Simulation summary

crystal	space group	case	theory	remark	result
Ca2La4CoNi3	Cm, no. 8	under biaxial strain of -2% in the (001) plane	PET-OMat-S (machine-learned potential)	-	lowest Γ-point phonon frequency excluding acoustic modes (imaginary reported as negative) 54.03 1/cm
Ru2Ni	I4/mmm, no. 139	-	r2SCAN+SOC	-	DOS within ~0.2 eV of E_F 1.180 states/eV per atom; average electron speed at the Fermi level 3.803 10⁵ m/s
NaGdSe2	R-3m	-	PET-OMat-S (machine-learned potential)	-	lowest Γ-point phonon frequency excluding acoustic modes (imaginary reported as negative) 102.8 1/cm
Ag5AuCu2	I4/mmm, no. 139	-	DFT (PBEsol)	-	E_f 0.04 eV/atom
Ba2NaO3	Immm, no. 71	-	MACE-MPA-0 (machine-learned potential)	-	compression modulus 49 GPa
Ca2MgO3	Immm, no. 71	P = 4.5 GPa	HSE06+BSE	-	lowest direct exciton binding energy 0.566 eV; optical gap (lowest bright exciton) 5.694 eV; refractive index n at 589 nm with electron-hole interaction 1.962
KSnH	Ama2, no. 40	under biaxial strain of -1% in the (001) plane	PET-OMAD-S (machine-learned potential)	without LO-TO splitting	highest-frequency Γ mode without LO–TO splitting 1447 1/cm
Ba3CaSbTe2Cl	Immm, no. 71	-	PET-MAD-S 1.6 (machine-learned potential)	-	compression modulus 30 GPa